Simulation summary

DFT (PBEsol) run on HfTi3O8 (Cmmm), neutral O vacancy (site 1 of 3), 24-atom cell finished: mean radial shift ⟨Δr⟩ of the defect's first neighbours (negative if inward) = 0.345 Å, maximum atomic displacement in the host lattice = 0.457 Å
r2SCAN meta-GGA run on IrCo₃Si₄ (R3), neutral Ir vacancy, 32 atoms per supercell finished: mean radial shift ⟨Δr⟩ of the defect's first neighbours (negative if inward) = -0.095 Å, maximum atomic displacement in the host lattice = 0.171 Å
DFT (PBE) run on Li₈SeS₃ (Pm-3m), neutral Li antisite on the Se site, 48 atoms per supercell finished: mean radial shift ⟨Δr⟩ of the defect's first neighbours (negative if inward) = 0.142 Å, maximum atomic displacement in the host lattice = 0.142 Å
rev-vdW-DF2 run on NbHfTe₄ (P-6m2), neutral Te antisite on the Nb site, 24 atoms per supercell finished: mean radial shift ⟨Δr⟩ of the defect's first neighbours (negative if inward) = 0.227 Å, maximum atomic displacement in the host lattice = 0.327 Å